| compound | symmetry | method | V/N [Å³ per atom] |
|---|---|---|---|
| Cd3MgSeTe3 | P3m1 | DFT (LDA) | 32 |
| SnNiCu2O4 | P2/m | PET-OMat-S (machine-learned potential) | 13 |